First-principles data

crystal & symmetry & method & lowest optical-branch frequency at the BZ center (negative for an imaginary mode) [cm⁻¹] \\
\hline
Nb$_{2}$V$_{3}$Al & R-3m & HSE06 & 146.3 \\